Simulation summary

Task: estimate the PBEsol result for the neutral scandium vacancy (next to 10 Cu and 8 Ni) in Sc₂Ni₅Cu₅ (Pmmm) (supercell size: 24 atoms).
Answer: average DOS within approximately ±0.4 eV of the Fermi level 0.783 states/eV per atom

Q: What does PBEsol give for Ti₆C₃O₂ (C2/m)?
A: The formation energy per atom is -1.65 eV/atom.

Q: What does r²SCAN+D3(BJ) give for a two-dimensional (2D) nanosheet of WMo₂S₄Te₂ (Cm) (1L)?
A: The electron effective mass m* is 0.48 mₑ.

Q: What does PBEsol give for Co₂HfSiGe (Cmcm) (remark: doubtful: it relaxed to a cell whose proportions differ from the given one's by over 8%)?
A: The formation energy per atom is -0.66 eV/atom.

Task: estimate the HSE06 result for SnSi₇ (P2₁/m).
Answer: average DOS within approximately ±0.4 eV of the Fermi level 0.090 states/eV per atom

Q: What does HSE06 give for a zirconium-on-titanium substitution in Ti₂In₅ (P4/mbm) (1/8 substitution)?
A: The substitution energy is -0.43 eV.

Q: What does r2SCAN give for Co₂₅Pb₂ (I4/mmm) (middle pair)?
A: The d_min(Pb–Pb) is 3.631 Å.

Q: What does r2SCAN give for a gold-on-palladium substitution in BaPdSnSi₂ (I4mm) (1/5 substitution)?
A: The cell parameter a is 4.646 Å, the c-axis length is 10.54 Å, the average nearest-neighbor distance at the 5-coordinate dopant site is 2.650 Å and the lattice volume change on a per-atom basis is 0.903 %.

Q: What does PBEsol+DMFT give for the neutral cobalt vacancy (site 2 of 2) in TaCo₆Al (P-6m2) (supercell size: 24 atoms)?
A: The maximum PM-phase persistent d-shell moment is 0.615 μB and the max. instantaneous d moment is 1.548 μB.

Q: What does PET-MAD-S 1.6 (machine-learned potential) give for CaMg₂CdTe₃Se (Immm)?
A: The elastic Debye temperature θD is 259.1 K.

Q: What does SCAN+rVV10 give for the neutral copper vacancy in CuSO₃ (C2/m) (supercell size: 30 atoms) (remark: doubtful)?
A: The net spin magnetisation per cell is 0.036 μB and the largest atomic spin magnetic moment is 0.574 μB.

Task: estimate the PBEsol+DMFT result for a neutral Nb vacancy in TiNbAl2 (P4/mmm) (32-atom cell).
Answer: maximum PM-phase persistent d-shell moment 0.189 μB and max. instantaneous d moment 1.727 μB

Task: estimate the HSE06 result for a neutral Zn vacancy in CaZnGe (P31m) (27-atom cell).
Answer: average DOS within approximately ±0.4 eV of the Fermi level 0.238 states/eV per atom

Q: What does GW (G0W0 from r²SCAN) give for the (100) face of K₂SnBr₄ (C2/m) (12.4 Å slab)?
A: The theoretical band gap is 5.13 eV.

Q: What does optB88-vdW give for the (100) face of Ba₂Au₅Ga (I4mm) (13.0 Å slab) (remark: doubtful: the cells may differ in a second way, such as a distortion that only some of them made, so their differences needn't come from the stated change)?
A: The average DOS within approximately ±0.2 eV of the Fermi level is 0.406 states/eV per atom.

Q: What does rev-vdW-DF2 give for I substituting for S (next to 1 Mo and 2 W) in SnW2MoS8 (Pmm2) (1 in 16)?
A: The average DOS within approximately ±0.4 eV of the Fermi level is 0.280 states/eV per atom.

Q: What does HSE06 give for the (001) surface of Hf2Pt3 (I4/mmm) (21.8 Å film)?
A: The average DOS within approximately ±0.2 eV of the Fermi level is 0.531 states/eV per atom.

Task: estimate the PBEsol result for the (010) surface of Mg2ZnO3 (Ama2) (7.9 Å film).
Answer: theoretical min. direct gap 2.416 eV

Q: What does HSE12s give for the (010) face of Y₃Co₂Sn₃ (C2/m) (4.3 Å slab)?
A: The electron work function is 4.09 eV.

Task: estimate the HSE06 result for AuBi (Fm-3m) (remark: doubtful: it includes the strain energy of another functional's geometry).
Answer: formation energy per atom 0.05 eV/atom

Q: What does MS1 give for Ir substituting for Al in zinc-blende AlP (F-43m) (1 in 27) (remark: doubtful)?
A: The theoretical widest gap in the density of states around EF is 0.734 eV.
In the lab, undoped AlP (F-43m) shows a band gap of 2.52 eV.

Task: estimate the PET-OMAD-S (machine-learned potential) result for Ag₆SiGeTe₈ (Pm).
Answer: volume per atom 29.8 Å³/atom

Task: estimate the r2SCAN result for a selenium-on-tellurium substitution in Sc₂GeTe (R3m) (1/7 substitution).
Answer: average DOS within approximately ±0.4 eV of the Fermi level 0.263 states/eV per atom

Q: What does PBEsol give for Au substituting for Pt (site 4 of 4) in La7RuPt4 (Cm) (1 in 12)?
A: The average DOS within approximately ±0.4 eV of the Fermi level is 0.763 states/eV per atom.